Simulation summary

HfZrO4 (Pc), Al on Zr's site next to N on O's site, polar orthorhombic phase, Hf and Zr in alternate (001) planes, charge -1, spin 1/2, on the O site with 1 Hf and 2 Zr at a mean 2.11 Å, about C1 symmetry, nucleus: Zr with 6 O at 2.02 to 2.35 Å and 1 N at 2.25 Å, 2.25 Å from the atom with the most spin by r2SCAN on HSE06 geometries -> quadrupole coupling eQVzz/h of ⁹¹Zr 25.7 MHz, net spin on the atom (in its Voronoi cell) -0.010 electrons
amorphous InGaZnO4 (cooled at 3 K/ps), In atom (bonded to 5 O; 3.87 Å from the defect) at an O vacancy holding one H (charge -1; as H on metal; the missing O was bonded to 1 In, 1 Ga and 1 Zn; nearest metals Zn at 1.7 Å, In at 2.0 Å, Ga at 2.6 Å, Ga at 3.4 Å and Ga at 3.6 Å) by r²SCAN (remark: not checked against measurements; a learned potential made the glass; metals trap two of the electrons, and in HSE06 such forms are almost never as stable as charge +1; without the cell's charged background, about 0.2 eV higher per unit of positive charge; with the core hole its sign may differ) -> initial-state In 1s binding-energy shift (relative to its element's mean in the defect-free film) 0.09 eV, initial-state In 1s binding-energy shift (relative to the same atom without the defect) 0.09 eV
monoclinic HfO2 (P21/c), La on Hf's site next to Sc on Hf's site, charge -1, spin 1/2, about C1 symmetry, nucleus: O with 1 O at 2.11 Å, 3 Hf at 2.16 to 2.18 Å and 1 Sc at 2.63 Å, 2.11 Å from the atom with the most spin by r2SCAN on HSE06 geometries (remark: this charge is never the stable one) -> quadrupole coupling eQVzz/h of ¹⁷O -6.34 MHz, net spin on the atom (in its Voronoi cell) 0.440 electrons
HF attack on the Si-O bond of Si(C(CH3)3)(OH)2-OSiH3 in water (cluster model of a low-k dielectric or a silane monolayer), plus 3 explicit H2O, etchant conc. 1 M, proceeding associatively by ωB97M-V/SMD//B3LYP-D4 (remark: this method missed its lab check; in ωB97M-V/SMD it lies below a neighboring minimum, so is no barrier from that side) -> Gibbs energy of the second transition state relative to the separated reactants (H transfer, 25 °C) 62.8 kJ/mol, Gibbs energy of the third transition state relative to the separated reactants (Si-O breaks, 25 °C) 54.4 kJ/mol
amorphous In-Zn mixed oxide with a molar In-to-Zn ratio of 1:5, O atom (bonded to 3 In and 1 Zn at 1.94 to 2.55 Å), defect-free, melt-quenched sample 3 by r2SCAN with semicore states (remark: such values missed their lab check; a learned potential made the glass) -> quadrupole coupling C_Q of ¹⁷O 3.17 MHz
Ir(111)/double-layer graphene coincidence interface containing Cu, one solute per 0.83 nm² of interface, 13:16 surface-cell match, rotation angle 13.9°, graphene under -0.5% and -0.5% in-plane strain by r2SCAN+rVV10 (remark: the same calculation in r2SCAN missed its lab check; an idealized interface, with no sites tried inside the graphene) -> Rice-Wang change in the work of separation per solute atom (negative if embrittling) (solute on the graphene fracture surface) 3.35 eV, change in the work of separation per area (solute on the graphene fracture surface) 0.65 J/m²
NiSi (Pnma, #62), O interstitial (O_i), additional low-energy O_i geometry, neighbours Si ×2 and Ni ×1, nearest pristine-lattice Si site at 1.32 Å by PBEsol on rescaled r2SCAN geometries (remark: not checked against measurements) -> relative energy (above r2SCAN's most stable site, which has O next to 1 Si and 3 Ni; without zero-point energy) 0.09 eV
Ho-doped antipolar orthorhombic Pbca ZrO2 with 12.5% Ho on the cation sites and 3.12% charge-compensating O vacancies on the O sites, fully relaxed Zr28Ho4O62 supercell, one special quasi-random structure by r2SCAN+rVV10 (remark: not checked against measurements; 4f levels left out) -> theoretical band gap (counting any defect levels) 4.11 eV
GaP, Ga-site Si adjacent to Ga-site Si (SiGa–SiGa), charge +1, C2v symmetry, local vibrational mode: the 5th highest of 6 by r²SCAN (remark: may lie within the host's longitudinal optical band) -> share of the mode's kinetic energy (on the other of the defect's two Si) 0.18, share of the mode's kinetic energy (on one of the defect's two Si) 0.18, share of the mode's kinetic energy (on a P 2.32 Å from the defect's Si) 0.15, share of the mode's kinetic energy (on a P 2.28 Å from the defect's Si, the highest in share of 4 such) 0.06, share of the mode's kinetic energy (on a P 2.28 Å from the defect's Si, the 2nd highest in share of 4 such) 0.06, share of the mode's kinetic energy (on a P 2.28 Å from the defect's Si, the 3rd highest in share of 4 such) 0.06
low-cristobalite SiO2(101) (single-silanol coverage: 4.9 nm⁻²), band of the O-H stretch of OH bonded to Si (2 modes per cell) at the reacting site before the step O-SiMe3* + [AlMe2(OiPr)]2 → O-Al2Me3(OiPr)2* + SiMe4 (earlier: SiMe3(NMe2) binds at O-H and loses NMe2 as HNMe2), 1.6 nm² supercell by rev-vdW-DF2 (remark: not checked against measurements) -> infrared intensity (per cell, field normal to the surface) 34 km/mol
I-adsorbed Si(111) (θ = 7.8 I/nm², clean starting surface: 2×2 with adatoms and rest atoms), removal of one surface atom as SiI4(g), surface unit cell of 1.53 nm² by rev-vdW-DF2//r2SCAN+rVV10 (remark: not checked against measurements; a rebuilt layer, which a real surface needn't reach; an upper bound) -> removal energy (at the easiest site found, with any ligands taken from the surface) 2.76 eV
Ca-doped antipolar orthorhombic Pbca Hf0.5Zr0.5O2 with 6.25% Ca on the cation sites and 3.12% charge-compensating O vacancies on the O sites, polar-phase (001) in-plane lattice, ε_∥ = -2%, this phase in its lowest-energy epitaxial orientation, single quasirandom Hf15Zr15Ca2O62 supercell by r2SCAN+rVV10 -> volume per cation site 33.55 Å³, mean in-plane stress (positive if tensile) -0.5 GPa
clean Ta(110), C atom (in C2H5; bonded to 3 H and C, and to Ta of the surface) of reacted GaEt3 (split into C2H5Ga (on Ta), C2H5 (on Ta), C2H4 (on Ta) and H (on Ta)), adsorbate coverage of 0.81 per nm² by r2SCAN ΔSCF on r2SCAN+rVV10 geometries (remark: its lab check passed, but had no case like this; other products may be lower) -> core-level C 1s binding energy (from the Fermi level, calibrated to one measured line) 285.22 eV
polar orthorhombic (Pca21) ZrO2 with Lu on 6.25% of the cation sites and compensating vacancies on 1.56% of the O sites, (001) film at +2% biaxial strain, one quasi-random Zr30Lu2O63 cell, uniform polarization reversal with oxygen crossing the cation planes, through Pbcm by HSE06 on r2SCAN+rVV10 geometries -> theoretical band gap (at the transition state) 4.38 eV
amorphous mixed oxide of indium, gallium and zinc in the atomic proportions 1:1:2, O atom (neighbours Ga at 1.93 Å (which has 3 O), Zn at 1.96 Å (4 O), In at 2.13 Å (5 O), Zn at 2.25 Å (5 O); 3.06 Å from the defect) at an O vacancy (charge 0; the missing O was bonded to 2 Ga and 1 Zn; nearest metals Ga at 1.5 Å, Ga at 1.7 Å, Zn at 2.0 Å, Zn at 3.5 Å and Ga at 3.6 Å), broadening width 1 eV, energies corrected to reproduce the experimental peak in ZnO by r2SCAN with half a core hole (remark: such values missed their lab check; a learned potential made the glass) -> onset of the O K-edge absorption (where the cross-section reaches 0.25 Mb) 531.35 eV, centroid of the O K-edge absorption (over 528 to 548 eV) 538.89 eV, peak energy of the O K-edge absorption (1st of 3 peaks) 534.0 eV, peak energy of the O K-edge absorption (2nd of 3 peaks) 538.7 eV, peak energy of the O K-edge absorption (3rd of 3 peaks) 543.0 eV
TaN (P-62m, #189), Mg diffusion via vacancies, substituting for Ta, as a complex with a vacant Ta site by r²SCAN -> Bader charge of Mg (in the lowest state) 1.73 e, magnetic moment of Mg (in the lowest state) 0 μB, relaxation volume (in the lowest state) -4.2 Å³, shortest Mg-N distance (in the lowest state) 2.19 Å
Ru(0001) with a (2×2) O adlayer at quarter-monolayer coverage in hcp hollows, band of the symmetric C-H stretch of CH3 bonded to C (one mode per cell) at the reacting site after the step ZnEt2 → ZnEt* + Et*, 1.0 nm² supercell by rev-vdW-DF2 (remark: the product may have lower forms) -> mean length of the stretching bonds 1.105 Å
Ga substituting for Ru in amorphous Ru72B28, averaged over sites by PBEsol on r2SCAN geometries (remark: the same calculation in r2SCAN missed its lab check; a learned potential made the glass; some hops end in hardly any well; some hops differ from the host atom's; only 2 sites gave a value; sites were chosen for an easy hop of the host's atom) -> activation energy of the vacancy hop relative to Ru's own (barrier difference less binding) -0.92 eV
elementary reaction HCN* → CH* + N* on Si-terminated WSi2(112) (tetragonal phase) at a preadsorbed Si coverage of 14.5 nm⁻², 1.24 nm² surface supercell by harmonic transition-state theory on optB88-vdW//rev-vdW-DF2 (remark: the same calculation in rev-vdW-DF2 missed its lab check on clean surfaces' barriers; the surface itself rearranges; the search may have missed a lower arrangement of the layer) -> log10 of the backward rate constant in s⁻¹ (300 °C, per site at unit coverages) -4.0, log10 of the reaction probability per collision from the gas (300 °C) 0.0
amorphous La2Si2O7, one Ne atom by transition-state theory on rev-vdW-DF2 on r2SCAN+rVV10 geometries (remark: not checked against measurements; a learned potential made the glass; uncertain by an order of magnitude or more; a real film may be far more permeable; in some cells the energy may include a settling of the glass, or the top is approximate, as no saddle converged, or the gas only turns or shifts at the saddle) -> log10 of the permeability in mol/(m s Pa) (dilute gas, 25 °C, median over 5 cells) -40.6, log10 of the permeability in mol/(m s Pa) (dilute gas, 200 °C, median over 5 cells) -30.8, log10 of the permeability in mol/(m s Pa) (dilute gas, 400 °C, median over 5 cells) -25.8, log10 of the permeability in mol/(m s Pa) (dilute gas, 900 °C, median over 5 cells) -20.7
rearranged bare-surface C54-TiSi2(001) with 11.5 I atoms per nm² adsorbed, surface unit cell of 1.57 nm² by r2SCAN+rVV10 (remark: a rebuilt layer, which a real surface needn't reach) -> number of broken back bonds in the cell 29
amorphous In-Ga mixed oxide with a molar In-to-Ga ratio of 1:5, Ga atom (neighbours O at 1.83, 1.90, 2.12 and 2.23 Å; H at 1.58 Å; nearest metal Ga at 2.86 Å; 1.58 Å from the defect) at an O vacancy holding one H (charge +1; as H on metal; the missing O was bonded to 3 Ga; nearest metals Ga at 2.0 Å, Ga at 2.1 Å, Ga at 2.2 Å, In at 3.5 Å and In at 3.7 Å) by LAK on r2SCAN geometries (remark: such values missed their lab check; a learned potential made the glass) -> quadrupole coupling C_Q of ⁷¹Ga 31.4 MHz, field-gradient asymmetry η 0.23
subsurface interstitial N under the Mo(100) surface, the most weakly bound atom of an adsorbed layer of 5.0 N atoms/nm² (4 per cell), with the others left on the surface, most stable site up to 2.15 Å deep by BEEF-vdW on rescaled rev-vdW-DF2 geometries (remark: the same calculation in rev-vdW-DF2 missed its lab check on pure metals) -> energy relative to N on the surface 2.37 eV
N_2O≡Si• dangling bond with added F, near the Si2N2O/Si(001) interface, 3.5 Å into the a-Si2N2O from interface 1 by HISS (remark: one site in one model; shallow levels aren't counted; a lower structure may be missing) -> stable charge across the gap of Si 0.00 e